amorphous HfO2 film surface with an areal OH density of 6.7/nm², reaction O-H* + WCl5 → O-WCl4* + HCl, 1.19 nm² surface unit cell by rev-vdW-DF2//r²SCAN+rVV10 (remark: not checked against measurements; one patch of a glass that a learned potential made) => reaction energy from the separated reactants to the separated products, with the surface annealed -1.97 eV
amorphous In-Ga-Zn oxide (In:Ga:Zn = 2:1:2), O atom (bonded to 2 In, 1 Ga and 1 Zn; 2.96 Å from the defect) at interstitial H (charge -1; as a hydroxyl; nearest metals Ga at 2.3 Å, In at 2.4 Å, Zn at 2.7 Å, In at 2.7 Å and Zn at 2.8 Å) by r²SCAN (remark: not checked against measurements; a learned potential made the glass; it may ionize in a larger cell; metals trap two of the electrons, and in HSE06 such forms are almost never as stable as charge +1; without the cell's charged background, about 0.2 eV higher per unit of positive charge; with the core hole its sign may differ) => initial-state chemical shift of the O 1s binding energy from its mean in the defect-free film -0.05 eV, initial-state ΔBE(O 1s) vs. the same atom without the defect 0.20 eV
low-density amorphous structure of InGaZnO4 at 4.75 grams per cubic centimetre, O atom (bonded to 1 In and 2 Ga; 3.74 Å from the defect) at interstitial H (charge -1; as a hydroxyl; nearest metals Ga at 2.3 Å, In at 2.6 Å, Zn at 3.0 Å, Ga at 3.1 Å and In at 3.1 Å) by r²SCAN (remark: such values missed their lab check; a learned potential made the glass; metals trap two of the electrons, and in HSE06 such forms are almost never as stable as charge +1) => ¹⁷O quadrupole coupling C_Q (eQV_zz/h) 5.54 MHz, electric field gradient asymmetry parameter 0.38
aqueous cleavage of the Hf-O bond of Hf(OH)3-OY(OH)2(H2O) (a cluster model of doped or mixed HfO2) by HF with H3O⁺, 3 more waters included explicitly, 1 mol dm⁻³ etchant with its components already associated, metal first takes up the new ligand by LC-ωPBE-D3(BJ)/SMD//B3LYP-D4 (remark: this method missed its lab check; includes the metal's uptake of water; the metal may hold too few waters; forms with a further bridge, which can be much lower, were left out) => G_rel of the reactant complex (RC) at 25 °C, with the infinitely separated reactants set to zero -192.2 kJ/mol, G(TS1) − G(separated reactants) for Hf–F formation at 25 °C -156.1 kJ/mol, ΔG of the first intermediate (bond unbroken, new non-aqua ligand on the metal) vs. separated reactants at 25 °C -228.9 kJ/mol, free energy at 25 °C of the second activated complex (2 hydrogen transfers) relative to the sum of the individual reactant free energies -185.6 kJ/mol, ΔG of the second intermediate vs. separated reactants (bond intact, new ligand other than H2O on the metal, 25 °C) -193.8 kJ/mol, relative Gibbs energy of TS3 (Hf-O scission, 25 °C, separated reactants = 0) -188.1 kJ/mol
an adatom of O on free-standing monolayer 1T-SnS2 by HSE (remark: the same atoms are lower as another defect; not checked against measurements) => binding energy of the free neutral atom to the sheet (positive if bound) 3.29 eV
tungsten in Im-3m, no. 229, substitutional Zn on the W site at the maximum of the generalized stacking fault energy (GSFE) curve for 1/2[1-11] slip on the (110) plane by r²SCAN => QTAIM charge of Zn in the site adjacent to the fault plane -0.09 e, shortest interatomic distance from Zn at the site adjacent to the fault plane (closest site) 2.727 Å, net atomic charge of Zn from Bader analysis, far from the fault 0.00 e, nearest-neighbor distance of Zn far from the fault 2.764 Å, relaxation volume at a bulk-like site far from the fault plane -1.7 Å3
gaseous BMe3(AsH3), name: (arsine)trimethylboron by binary-encounter-Bethe (BEB) theory on Hartree-Fock orbitals with an ωB97M-V threshold (remark: not checked against measurements) => total electron-impact ionization cross section at 12 eV 0.393 Å², total electron-impact ionization cross section at 15 eV 1.90 Å², total electron-impact ionization cross section at 20 eV 5.89 Å², total electron-impact ionization cross section at 30 eV 11.3 Å², total electron-impact ionization cross section at 50 eV 15.3 Å², total electron-impact ionization cross section at 70 eV 15.9 Å²
NbSi2 in P6222, 0.2 at.% excess Nb by PBEsol + transition-state theory with r²SCAN vibrations (remark: the same calculation in r2SCAN missed its lab check on diffusion in compounds; a lower path may exist) => Arrhenius activation energy of the basal-plane mass-transport diffusion coefficient of Nb (not the tracer coefficient) at 300 °C 2.11 eV, log10[D_Nb (cm² s⁻¹)] for net mass transport, not tracer diffusion, at 100 °C, ⊥ c -34.5, log10[D_Nb (cm² s⁻¹)] for net mass transport, not tracer diffusion, at 300 °C, ⊥ c -24.4, log10[D_Nb (cm² s⁻¹)] for net mass transport, not tracer diffusion, at 400 °C, ⊥ c -21.6
the reaction Ni(tmeda)Cl2* + SiH3* → Ni(tmeda)Cl* + SiH3Cl* on Ni-terminated δ-Ni2Si(100) (axes b < a < c), tmeda: tetramethylethylenediamine by harmonic transition-state theory on RPBE//rev-vdW-DF2 => log10 of the forward rate constant in site⁻¹ s⁻¹ at 200 °C and unit coverages -0.3, log10 of the forward rate constant in site⁻¹ s⁻¹ at 300 °C and unit coverages 2.2, log10 of the forward rate constant in site⁻¹ s⁻¹ at 400 °C and unit coverages 3.9, log10(k_rev/s⁻¹) at 300 °C, per site at unit coverages -3.1
wurtzite aluminum nitride in P63mc, no. 186, boron–oxygen defect pair (B_Al–O_N), charge +1, atom: N with 1 B at 1.53 Å and 3 Al at 1.96 to 1.98 Å, 1.5 Å from the defect by HSE06 ΔSCF on r²SCAN geometries (remark: such values missed their lab check) => E_B(N 1s) − E_B(N 1s, perfect crystal) 1.31 eV
metathesis reaction CrO2Cl2 + Zn(C2H5)2 → CrO2(C2H5)Cl + Zn(C2H5)Cl in the gas phase by PBE0-D3(BJ)//ωB97X-D3(BJ) (remark: not checked against measurements) => activation enthalpy ΔH‡ at 298 K for the singlet pathway from isolated reactants 15.6 kJ/mol
3-atom Rh nanocluster on the (101) face of α-cristobalite SiO2 carrying 2.4 Me3SiO groups/nm² and 2.4 OH groups/nm², lowest-lying isomer found, unreacted with the support by GGA-PBEsol (remark: the same calculation in r2SCAN+rVV10 missed its lab check; may include a change of the surface itself; an atom lies within the surface; rests on an intact structure that is metastable against reacting with the surface; a cluster changed between flat and heaped in this method; the flat form isn't level) => formation energy per atom relative to the bulk metal 3.39 eV, E_bind per atom, free-atom reference (positive = stable) 3.28 eV
HfN in Fm-3m, in shear on (001) along [110], other stresses relaxed by r²SCAN => strain perpendicular to the slip plane at a shear strain of 1.4% 0.0 %, strain perpendicular to the slip plane at a shear strain of 3.5% 0.0 %, strain perpendicular to the slip plane at a shear strain of 7% 0.1 %, strain perpendicular to the slip plane at a shear strain of 10.5% 0.2 %, strain perpendicular to the slip plane at a shear strain of 14% 0.5 %, strain perpendicular to the slip plane at a shear strain of 17.5% 0.9 %
the gas-phase dissociative electron attachment e⁻ + MoF2(OH) → MoF2 + OH⁻ by CCSD(T)//ωB97X-D3(BJ) (remark: not checked against measurements) => thermochemical threshold at 0 K 2.67 eV
vanadium mononitride in P-6m2, no. 187, H at a vacancy trap on the V sublattice, H at a site neighboring 1 N by r²SCAN (remark: rough, from a coarse k-mesh) => Ω_rel -0.3 Å3
the reaction Ta(NH2)Br2* → Ta(HBr)(NH)Br* on N-terminated ε-TaN(10-11) by RPBE//rev-vdW-DF2 (remark: this method puts whole depositions too far uphill) => reaction energy E_rxn, non-interacting separate adsorbates 1.47 eV
the gas-phase dissociative ionization e⁻ + SiOBr2 → SiBr2 + O⁺ + 2 e⁻ by CCSD(T)//ωB97X-D3(BJ) (remark: not checked against measurements) => thermochemical threshold at 0 K 18.96 eV
Si(111), with one H on each top Si atom, reaction Si-H* + MoO2Cl2 → Si-MoO2Cl* + HCl (ligand exchange on a hydrogen-ended surface), 1.15 nm² cell by rev-vdW-DF2//r²SCAN+rVV10 (remark: not checked against measurements) => E_ads of the unreacted molecule (negative = bound) -0.29 eV, energy of reaction between isolated reactants and isolated products 0.64 eV, reaction energy to the adsorbed product state, referenced to the separated reactants, before desorption 0.41 eV, energy needed to release the adsorbed product into the gas phase 0.23 eV
gaseous ZrF4, 10 Pa in 100 Pa of N2 by unimolecular rate theory on PBE0-D3(BJ) (remark: the same calculation in ωB97M-V missed its lab check on main-group rates; faster routes may be missing) => log10 of the upper limit to the total single-step unimolecular decomposition rate in s⁻¹ at 100 °C -71.9, log10 of the upper limit to the total single-step unimolecular decomposition rate in s⁻¹ at 200 °C -52.9, log10 of the upper limit to the total single-step unimolecular decomposition rate in s⁻¹ at 300 °C -40.7, log10 of the upper limit to the total single-step unimolecular decomposition rate in s⁻¹ at 400 °C -32.3
Ru2Al3 in I4/mmm, no. 139, oxygen interstitial, H2O/H2 atmosphere at 1 bar per gas, in the absence of compound formation by RPBE on rescaled r²SCAN geometries (remark: not checked against measurements) => log10 of the oxygen solubility (atoms per host atom) at 100 °C -21.4, log10 of the oxygen solubility (atoms per host atom) at 400 °C -12.8, log10 of the oxygen solubility (atoms per host atom) at 800 °C -8.6
surface monovacancy on fcc Al(311), extended 132-site supercell, bulk-truncated surface by RPBE (remark: not checked against measurements) => E^f with respect to bulk 0.23 eV
single molybdenum adatom on Co(0001) whose surface layer is a quarter Pt by RPBE (remark: not checked against measurements; functionals disagree on its spin; the added element's arrangement is assumed) => minimum activation energy for surface diffusion by hopping 0.678 eV, adatom–surface atom exchange barrier, E_ex 1.232 eV
gaseous MoClBr, name: bromochloromolybdenum by ωB97M-V//ωB97X-D3(BJ) (remark: not checked against measurements) => vertical ionization potential 8.80 eV, IP_ad 8.61 eV, E(neutral) − E(anion) with both at the neutral equilibrium geometry 1.80 eV, adiabatic electron affinity E_ea 2.47 eV, vertical electron detachment energy of the anion 2.79 eV
5-layer stack of MoS2 in AbA CaC BcB CbC BcB stacking, stacking notation starts at the bottom, capitals mark anions by rev-vdW-DF2 (remark: not checked against measurements) => absolute VBM position (referenced to the vacuum above) -5.496 eV, conduction-band minimum (CBM) measured from the upper-surface vacuum level -4.584 eV